Within r²SCAN, an O vacancy near an interface of the La-doped HfO2/SiO2 bilayer on Si(001) (4.8 Å into the amorphous HfO2 from interface 2, the first interface of SiO2 with HfO2, total charge 0, reaction: the O vacancy + H2 → 2 H on its cations) (remark: one path at one site in one model; the reactants have a lower arrangement; not checked against measurements) is found to have a forward barrier of 0.21 eV and a reaction energy (final less initial state) of -2.09 eV.

Within HSE, a C dangling bond (backed by three Si) near the interface of SiO2 on the polar faces of 4H-SiC (0.8 Å into the 4H-SiC from interface 2, the C face, (000-1), of 4H-SiC against SiO2, total charge +1, reaction: among the atoms of C-H + H in a bond of the channel, a step that breaks C-H and Si-H and forms C-H and C-Si) (remark: one path at one site in one model; a more direct path may be much lower; this method missed its lab check) is found to have a forward barrier of 0.87 eV.

a Si dangling bond (backed by three O) near the interface of SiO2 on Si0.75Ge0.25(110) strained to Si (4.3 Å into the amorphous SiO2 from interface 2, total charge 0, reaction: Si-H + H′2 → Si-H′ + HH′) was studied in RPBE (remark: one path at one site in one model; the same calculation in HSE06 missed its lab check), where its forward barrier equals 2.47 eV, its reverse barrier equals 2.32 eV and its reaction energy (final less initial state) equals 0.15 eV.

an Ga3≡N• dangling bond near the HfO2/GaN(0001) interface (1.2 Å into the GaN from interface 2, the N face, (000-1), of GaN against HfO2, total charge +1, reaction: among the atoms of N-H + H on an anion, a step that breaks N-H and O-H and forms N-H and O-H) was studied in HISS (remark: one path at one site in one model; a more direct path may be much lower; not checked against measurements), where its forward barrier equals 1.43 eV and its reverse barrier equals 1.44 eV.

Within r²SCAN, an O vacancy near the interface of SiO2 on Si(001) (5.9 Å into the amorphous SiO2 from interface 1, total charge 0, reaction: Si-Si + HCl → Si-Cl + H-Si) (remark: one path at one site in one model; may include a change elsewhere in the stack; not checked against measurements) is found to have a forward barrier of 1.94 eV, a reverse barrier of 1.51 eV and a reaction energy (final less initial state) of 0.43 eV.

Within HSE, a Si dangling bond (backed by two O and one Ge) near the interface of SiO2 on Ge(001) (1.1 Å into the amorphous SiO2 from interface 2, total charge 0, reaction: Si• + HCl → Si-Cl + H) (remark: one path at one site in one model; not checked against measurements) is found to have a forward barrier of 0.27 eV.

A Si dangling bond (backed by two Si and one Ge, a centre of the Pb family) near the interface of SiO2 on Si0.5Ge0.5(001) with the in-plane lattice parameter of the Si0.5Ge0.5 fixed to that of Si (0.9 Å into the Si0.5Ge0.5 from interface 1, total charge 0, reaction: Si• + HCl → Si-Cl + H) was studied in HSE (remark: one path at one site in one model; a route with other bond changes is lower; the released atom ends up bonded, not free; not checked against measurements), where its forward barrier equals 0.72 eV.

Within r²SCAN, Si dangling bond back-bonded to two Si and one O near the Al2O3/Si(001) interface (0.6 Å into the Si from interface 2, the lower (001) face of Si against Al2O3, total charge 0, reaction: Si• + HF → Si-F + H) (remark: one path at one site in one model; the released atom ends up bonded, not free; an end point may not be fully relaxed; more than one step, with one saddle converged; the path dips below its start; not checked against measurements) is found to have a forward barrier of 1.07 eV.

oxygen vacancy near the Al2O3/Ge(001) interface (2.5 Å into the amorphous Al2O3 from interface 1, the upper (001) face of Ge against Al2O3, total charge +1, reaction: H in the O vacancy → the vacancy + H on a nearby anion) was studied in HSE (remark: one path at one site in one model; an end point may not be fully relaxed; more than one step, with one saddle converged; the path dips below its start; not checked against measurements), where its forward barrier equals 2.18 eV.

a single oxygen vacancy near the interface between (100)-oriented orthorhombic HfO2 and the amorphous SiO2 beneath it (3.0 Å into the orthorhombic HfO2 from interface 1, total charge 0, reaction: among the atoms of the O vacancy + H2, a step that breaks Hf-H and forms Hf-H and Hf-H) was studied in HISS (remark: one path at one site in one model; a more direct path may be much lower; the start was held apart, and is no minimum; a doubtful saddle; no saddle lies above both ends; not checked against measurements), where its forward barrier equals 0.00 eV.

a near-interfacial V_O center in the Al2O3 (amorphous)/β-Ga2O3(-201) stack (6.0 Å into the β-Ga2O3 from interface 2, total charge +1, reaction: H in the O vacancy → the vacancy + H on a nearby anion) was studied in HISS (remark: one path at one site in one model; not checked against measurements), where its forward barrier equals 2.12 eV, its reverse barrier equals 0.97 eV and its reaction energy (final less initial state) equals 1.15 eV.

a Si dangling bond (backed by two Si and one O) near the interface of HfO2 on Si(001) (0.6 Å into the Si from interface 2, the lower (001) face of Si against HfO2, total charge 0, reaction: among the atoms of Si• + HF, a step that breaks Hf-F and O-Hf and forms Si-F) was studied in r²SCAN (remark: one path at one site in one model; a more direct path may be much lower; the reactants have a lower arrangement; not checked against measurements), where its forward barrier equals 0.53 eV.

a regular Si–O bond near the SiO2/GaN(1-100) interface (1.3 Å into the amorphous SiO2 from interface 1, total charge 0, reaction: Si-O + HF → Si-F + H-O) was studied in r²SCAN (remark: one path at one site in one model; not checked against measurements), where its forward barrier equals 1.65 eV, its reverse barrier equals 0.75 eV and its reaction energy (final less initial state) equals 0.90 eV.

Within r2SCAN+rVV10, a non-defective Si–O bond near the interface of HfO2/SiO2 on strained Si0.75Ge0.25(001) (lattice-matched to Si) (1.7 Å into the amorphous SiO2 from interface 1, the upper (001) face of Si0.75Ge0.25 against SiO2, total charge 0, reaction: among the atoms of Si-O + H2O, a step that breaks Hf-O and O-H and forms O-H and Si-O) (remark: one path at one site in one model; a more direct path may be much lower; an end point may not be fully relaxed; not checked against measurements) is found to have a forward barrier of 3.00 eV and a reverse barrier of 0.62 eV.

a near-interface N dangling bond back-bonded to two Ga and one Al for Si3N4 on polar Al0.25Ga0.75N faces (0.8 Å into the Al0.25Ga0.75N from interface 2, the N face, (000-1), of Al0.25Ga0.75N against Si3N4, total charge 0, reaction: N-H → bare N + H on a nearby anion) was studied in HISS (remark: one path at one site in one model; not checked against measurements), where its forward barrier equals 2.14 eV, its reverse barrier equals 1.20 eV and its reaction energy (final less initial state) equals 0.95 eV.

Within r2SCAN+rVV10, O-vacancy defect near the interface between Al2SiO5 and GaN(0001) (1.1 Å into the amorphous Al2SiO5 from interface 2, the N face, (000-1), of GaN against Al2SiO5, total charge 0, reaction: among the atoms of the O vacancy + H2, a step that breaks Al-Si and H-H and forms Al-H, Al-H, Al-H, O-Si and Si-H) (remark: one path at one site in one model; a more direct path may be much lower; not checked against measurements) is found to have a forward barrier of 1.82 eV and a reverse barrier of 2.01 eV.